Simulation summary

## one Ru atom on free-standing graphene with a divacancy rebuilt as three pentagons and three heptagons
rev-vdW-DF2 on r2SCAN+rVV10 geometries results
remark: the same calculation in r2SCAN+rVV10 missed its lab check
binding energy at the global-minimum site with respect to the free atom, positive if bound: 3.37 eV
saddle-point energy for permeation relative to the free atom: -0.40 eV
energy relative to an adatom on the pristine sheet at its deepest site: -1.55 eV
energy relative to an adatom on the pristine sheet at the transition state for passing through: 1.42 eV

## B-Ta2O5 in C2/c, Ge substituting for Ta (Ge_Ta)
HSE06 results
remark: this charge state isn't settled
r_min(Ge–O), charge state q = -3: 1.91 angstrom
displacement of Ge from the lattice site in charge state -3: 0.18 angstrom

## solid In(CH2SiMe3)3 (CH2SiMe3 has SMILES C[Si](C)(C)[CH2-]), molecular crystal, space group P-1, 2 formula units per primitive cell
r2SCAN+rVV10//rev-vdW-DF2 results
remark: the same calculation in rev-vdW-DF2 missed its lab check on differences between like compounds; melting and decomposition are ignored
log10 of the vapor pressure in Pa at 25 °C: -2.4
log10 of the vapor pressure in Pa at 50 °C: -0.8
log10 of the vapor pressure in Pa at 100 °C: 1.8
log10 of the vapor pressure in Pa at 150 °C: 3.8
sublimation temperature at 1 Torr vapor pressure: 380 K

## the reaction cyclo[CCHCHCHCH]* → cyclo[CCCHCHCH]* + H* on Si-terminated CoSi2(111)
rev-vdW-DF2 results
remark: this method missed its lab check
activation barrier relative to the adsorbed reactant: 1.04 eV